Computed values

Within r2SCAN, Tb$_{2}$O$_{7}$Se$_{2}$ (P4$_{2}$/ncm, no. 138) (temperature: 300) is found to have a fractional four-phonon contribution to the inverse lifetime of heat-carrying phonons at 300 K from Boltzmann transport theory at the r2SCAN level of 5.0 % and a r2SCAN BTE mean free path Λ$_{50}$ at 50% thermal conductivity accumulation at 300 K of 26.8 nm.
V$_{3}$Cu$_{2}$AgSr$_{2}$O$_{12}$ (I4$_{1}$/a, no. 88) (temperature: 300) was studied in r2SCAN, where its fractional four-phonon contribution to the inverse lifetime of heat-carrying phonons at 300 K from Boltzmann transport theory at the r2SCAN level equals 12.2 % and its r2SCAN BTE mean free path Λ$_{50}$ at 50% thermal conductivity accumulation at 300 K equals 7.1 nm.
Within r2SCAN, Nb$_{3}$NiBiPb$_{3}$O$_{13}$ (Cc, no. 9) (temperature: 300) is found to have a fractional four-phonon contribution to the inverse lifetime of heat-carrying phonons at 300 K from Boltzmann transport theory at the r2SCAN level of 21.0 % and a r2SCAN BTE mean free path Λ$_{50}$ at 50% thermal conductivity accumulation at 300 K of 0.7 nm.
CrGa$_{5}$Mn$_{4}$Ag$_{5}$Te$_{15}$ (Cm, no. 8) (temperature: 300) was studied in r2SCAN, where its fractional four-phonon contribution to the inverse lifetime of heat-carrying phonons at 300 K from Boltzmann transport theory at the r2SCAN level equals 19.1 % and its r2SCAN BTE mean free path Λ$_{50}$ at 50% thermal conductivity accumulation at 300 K equals 67.6 nm.
SnAuBeCuTe$_{4}$ (I-4, no. 82) (temperature: 300) was studied in r²SCAN+rVV10, where its fractional four-phonon contribution to the inverse lifetime of heat-carrying phonons at 300 K from Boltzmann transport theory at the r2SCAN level equals 24.3 % and its r2SCAN BTE mean free path Λ$_{50}$ at 50% thermal conductivity accumulation at 300 K equals 58.2 nm.
Ta$_{3}$Zr$_{8}$SbO$_{26}$ (Pnc2, no. 30) (temperature: 300) was studied in r2SCAN, where its fractional four-phonon contribution to the inverse lifetime of heat-carrying phonons at 300 K from Boltzmann transport theory at the r2SCAN level equals 7.5 % and its r2SCAN BTE mean free path Λ$_{50}$ at 50% thermal conductivity accumulation at 300 K equals 15.7 nm.
Within r2SCAN, lithium chromite (Pnma, no. 62) (temperature: 300, grain: 20) is found to have a fractional four-phonon contribution to the inverse lifetime of heat-carrying phonons at 300 K from Boltzmann transport theory at the r2SCAN level of 8.2 % and a r2SCAN BTE mean free path Λ$_{50}$ at 50% thermal conductivity accumulation at 300 K of 26.2 nm.
Mn$_{6}$Ag$_{2}$TlCsTe$_{8}$ (Pmc2$_{1}$, no. 26) (temperature: 300) was studied in r²SCAN+rVV10, where its fractional four-phonon contribution to the inverse lifetime of heat-carrying phonons at 300 K from Boltzmann transport theory at the r2SCAN level equals 27.6 % and its r2SCAN BTE mean free path Λ$_{50}$ at 50% thermal conductivity accumulation at 300 K equals 7.7 nm.
Ag$_{6}$GeSi$_{2}$O$_{9}$ (P2$_{1}$2$_{1}$2$_{1}$, no. 19) (temperature: 300) was studied in r2SCAN, where its fractional four-phonon contribution to the inverse lifetime of heat-carrying phonons at 300 K from Boltzmann transport theory at the r2SCAN level equals 9.9 % and its r2SCAN BTE mean free path Λ$_{50}$ at 50% thermal conductivity accumulation at 300 K equals 15.2 nm.
CrCoMgS$_{4}$ (Imma, no. 74) (temperature: 300) was studied in r2SCAN, where its fractional four-phonon contribution to the inverse lifetime of heat-carrying phonons at 300 K from Boltzmann transport theory at the r2SCAN level equals 4.1 % and its r2SCAN BTE mean free path Λ$_{50}$ at 50% thermal conductivity accumulation at 300 K equals 130.0 nm.
Within r²SCAN+rVV10, Be$_{8}$BaAs$_{2}$P$_{4}$ (Immm, no. 71) (temperature: 300) is found to have a fractional four-phonon contribution to the inverse lifetime of heat-carrying phonons at 300 K from Boltzmann transport theory at the r2SCAN level of 7.5 % and a r2SCAN BTE mean free path Λ$_{50}$ at 50% thermal conductivity accumulation at 300 K of 14.8 nm.
Within r2SCAN, W$_{7}$AlLiSi$_{13}$N$_{28}$ (R3, no. 146) (temperature: 300) is found to have a fractional four-phonon contribution to the inverse lifetime of heat-carrying phonons at 300 K from Boltzmann transport theory at the r2SCAN level of 2.8 % and a r2SCAN BTE mean free path Λ$_{50}$ at 50% thermal conductivity accumulation at 300 K of 349.2 nm.
Within r2SCAN, GdLuO$_{4}$ (Cm, no. 8) (temperature: 300) is found to have a fractional four-phonon contribution to the inverse lifetime of heat-carrying phonons at 300 K from Boltzmann transport theory at the r2SCAN level of 3.6 %, a r2SCAN BTE mean free path Λ$_{50}$ at 50% thermal conductivity accumulation at 300 K of 47.9 nm and a κ$_{L}$(isotopically pure)/κ$_{L}$(natural) − 1 (r2SCAN, 300 K) of 0.6 %.
Be4B6O12S (I-43m) (temperature: 300) was studied in r2SCAN, where its fractional four-phonon contribution to the inverse lifetime of heat-carrying phonons at 300 K from Boltzmann transport theory at the r2SCAN level equals 2.3 %.
Within r2SCAN, BeRuSi (I4mm, no. 107) (temperature: 300, grain: 20) is found to have a fractional four-phonon contribution to the inverse lifetime of heat-carrying phonons at 300 K from Boltzmann transport theory at the r2SCAN level of 2.0 % and a r2SCAN BTE mean free path Λ$_{50}$ at 50% thermal conductivity accumulation at 300 K of 48.2 nm.
Within r2SCAN, TiRu$_{2}$Ge (Fm-3m, no. 225) (temperature: 300) is found to have a fractional four-phonon contribution to the inverse lifetime of heat-carrying phonons at 300 K from Boltzmann transport theory at the r2SCAN level of 8.7 %, a r2SCAN BTE mean free path Λ$_{50}$ at 50% thermal conductivity accumulation at 300 K of 29.2 nm and a κ$_{L}$(isotopically pure)/κ$_{L}$(natural) − 1 (r2SCAN, 300 K) of 27.3 %.
Within r2SCAN, Mn$_{2}$Pb$_{7}$Si$_{6}$O$_{21}$ (R3c, no. 161) (temperature: 300) is found to have a fractional four-phonon contribution to the inverse lifetime of heat-carrying phonons at 300 K from Boltzmann transport theory at the r2SCAN level of 13.0 % and a r2SCAN BTE mean free path Λ$_{50}$ at 50% thermal conductivity accumulation at 300 K of 22.9 nm.
Eu2SiO4 (P21/c) (temperature: 300) was studied in r2SCAN, where its fractional four-phonon contribution to the inverse lifetime of heat-carrying phonons at 300 K from Boltzmann transport theory at the r2SCAN level equals 10.0 % and its r2SCAN BTE mean free path Λ$_{50}$ at 50% thermal conductivity accumulation at 300 K equals 22.8 nm.
Within r2SCAN, MnGe$_{2}$O$_{6}$ (P4$_{2}$/mnm, no. 136) (temperature: 300, grain: 20) is found to have a fractional four-phonon contribution to the inverse lifetime of heat-carrying phonons at 300 K from Boltzmann transport theory at the r2SCAN level of 2.6 % and a r2SCAN BTE mean free path Λ$_{50}$ at 50% thermal conductivity accumulation at 300 K of 87.8 nm.
Nb$_{2}$Ta$_{2}$Ca$_{3}$O$_{8}$F$_{2}$ (P2$_{1}$/m, no. 11) (temperature: 300) was studied in r2SCAN, where its fractional four-phonon contribution to the inverse lifetime of heat-carrying phonons at 300 K from Boltzmann transport theory at the r2SCAN level equals 5.8 % and its r2SCAN BTE mean free path Λ$_{50}$ at 50% thermal conductivity accumulation at 300 K equals 42.0 nm.
Within r²SCAN+rVV10, 2H-tungsten(IV) sulfide (temperature: 300) is found to have a fractional four-phonon contribution to the inverse lifetime of heat-carrying phonons at 300 K from Boltzmann transport theory at the r2SCAN level of 4.5 % and a r2SCAN BTE mean free path Λ$_{50}$ at 50% thermal conductivity accumulation at 300 K of 372.1 nm.
Within r2SCAN, InAg$_{2}$TlO$_{4}$ (P-3m1, no. 164) (temperature: 300, grain: 50) is found to have a fractional four-phonon contribution to the inverse lifetime of heat-carrying phonons at 300 K from Boltzmann transport theory at the r2SCAN level of 19.4 %, a r2SCAN BTE mean free path Λ$_{50}$ at 50% thermal conductivity accumulation at 300 K of 64.1 nm and a r2SCAN lattice thermal conductivity for 50 nm grains normalized to the bulk value at 300 K of 51 %.
Sc$_{4}$Ag$_{3}$La$_{3}$Ge$_{6}$O$_{24}$ (I4$_{1}$22, no. 98) (temperature: 300) was studied in r2SCAN, where its fractional four-phonon contribution to the inverse lifetime of heat-carrying phonons at 300 K from Boltzmann transport theory at the r2SCAN level equals 13.1 % and its r2SCAN BTE mean free path Λ$_{50}$ at 50% thermal conductivity accumulation at 300 K equals 78.9 nm.
AlRu$_{4}$TaTiSi (R3m, no. 160) (temperature: 300) was studied in r2SCAN, where its fractional four-phonon contribution to the inverse lifetime of heat-carrying phonons at 300 K from Boltzmann transport theory at the r2SCAN level equals 2.4 % and its r2SCAN BTE mean free path Λ$_{50}$ at 50% thermal conductivity accumulation at 300 K equals 43.2 nm.